We ran HSE03 on Ti3Cu2 (I4/mmm) and found that its theoretical band gap E_g is 0.00 eV.

We ran GGA-PBEsol on tetragonal CuGa₃As₂Se₂ (#115) and found that its K_0 is 69 GPa.